Computed values

When P substituting for Te (site 1 of 3) in Y3GeTe2 (space group C2/m) (1 in 12) is calculated with DFT (r2SCAN), the substitution energy E_sub is -0.60 eV.
We ran DFT (r2SCAN) on a neutral vacancy on the Hg sublattice in BaHgSnS4 (space group #40) (pure-element reservoirs, 28-atom supercell) and found that its energy of formation is 3.16 eV.
When a (010) film of AlCu (about 8 Å thick (on the ordered crystal's own axes)) is calculated with HISS, the calculated energy band gap is 0.00 eV.
We ran DFT (r2SCAN) on Al substituting for Ga in Ti2Ga (space group #139) (1 of 9 replaced) and found that its density of states within about 0.4 eV of the Fermi energy is 0.667 states/eV per atom.
When Zr2NiP2(11-20) surface (space group #194) (7.5 Å thick film) is calculated with hybrid DFT (HSE06), the electron work function is 3.79 eV.
We ran HSEsol on Au3InGaSb(001) surface (space group #11) (8.1 Å thick film) (remark: doubtful: it includes the strain energy of another functional's geometry) and found that its surface energy σ is 0.68 J m⁻².
We ran DFT (r2SCAN) on Ca2MgRh2 (space group #12) and found that its density of states within about 0.4 eV of the Fermi energy is 0.508 states/eV per atom, its G_VRH is 28.92 GPa, its VRH Young's modulus is 75.99 GPa, its Poisson's ratio (Voigt–Reuss–Hill average) is 0.314, its longitudinal wave speed cL in a polycrystal is 4.694 km/s and its shear sound speed (polycrystalline) is 2.444 km/s.
When a neutral vacancy on the In sublattice (site 2 of 5) in In7GaP6Sb2 (space group #8) (pure-element reservoirs, 32-atom supercell) is calculated with DFT (PBEsol), the energy of formation is 2.50 eV.
When Ca substituting for Ta in TaCo2Al (space group Fm-3m) (1 in 8) is calculated with r2SCAN+rVV10, the density of states within about 0.4 eV of the Fermi energy is 0.280 states/eV per atom, the spin polarisation near the Fermi level is 90.56 %, the total spin moment ms of the cell is 13 μB and the maximum atom-resolved spin moment is 1.079 μB.
When ThZrTiO6 (space group #8) is calculated with DFT (PBEsol), the shear sound speed (polycrystalline) is 3.059 km/s and the Debye characteristic temperature from elastic data is 427.6 K.
We ran DFT (PBEsol) on ZrNiCuAl (space group #216) and found that its K0 is 155 GPa.
When Sn3Ge2SiC2 (space group Pm) is calculated with DFT (PBEsol), the atomic volume is 21.0 Å³ per atom.